Task: estimate the GGA-PBE result for a sheet of Hf2VSe6 (+0.5% biaxial strain in its plane).
Answer: DOS within ~0.2 eV of EF 0.536 states/eV per atom, spin polarisation of the electronic states near the Fermi level 83.91 %, maximum site-projected spin moment 1.248 Bohr magnetons, E_strain 0.431 meV atom⁻¹ and mean in-plane 2D stress (positive = tensile) 0.364 N/m

Task: estimate the GGA-PBE result for In2B3NAs4 in R3m.
Answer: DOS within ~0.2 eV of EF 0.210 states/eV per atom

Q: What does GGA-PBEsol give for IrPtGe2 in Pmc21?
A: The DOS within ~0.2 eV of EF is 0.167 states/eV per atom.

Task: estimate the PBE+D3(BJ) result for CuAlO2 (cuprous aluminate) in P3m1 (remark: doubtful).
Answer: DOS within ~0.2 eV of EF 0.277 states/eV per atom

Q: What does GGA-PBE give for Ni2In-type FeNiGe ((11-20) biaxial strain, ε = +2.4%)?
A: The DOS within ~0.2 eV of EF is 0.758 states/eV per atom, the spin polarisation of the electronic states near the Fermi level is -44.89 %, the maximum site-projected spin moment is 2.369 Bohr magnetons, the E_strain is 1.730 meV atom⁻¹ and the average in-plane stress (tensile positive) is 2.948 GPa.

Task: estimate the GGA-PBE result for CrMnP2 in P-3m1.
Answer: DOS within ~0.2 eV of EF 0.610 states/eV per atom, Fermi-surface average of vF 2.823 10⁵ m/s, spin polarisation of the electronic states near the Fermi level -6.25 % and maximum site-projected spin moment 1.605 Bohr magnetons

Q: What does revTPSS give for CuO (copper(II) oxide) in P42/mmc (at 8 gigapascals)?
A: The DOS within ~0.2 eV of EF is 0.557 states/eV per atom and the Fermi-surface average of vF is 2.992 10⁵ m/s.

Q: What does RPBE give for NiAs-type titanium monotelluride?
A: The DOS within ~0.2 eV of EF is 0.635 states/eV per atom.